Compound & Space group & Case & Theory & Average outward movement of the atoms coordinating the defect site [angstrom] & Largest displacement magnitude among host-lattice atoms [angstrom] \\
\hline
ordered LaPtSb$_{0.5}$P$_{0.5}$ & P3m1 & neutral P antisite on the Pt site ($\mathrm{P_{Pt}}$) (next to 3 Sb), 24-site supercell & r²SCAN & 0.096 & 0.159 \\